ordered W₀.₅Mo₀.₅N [P6₃/mmc, No. 194], biaxially strained by -0.8% in the (0001) plane
functional: DFT-PBEsol
volume: 10 Å³ per atom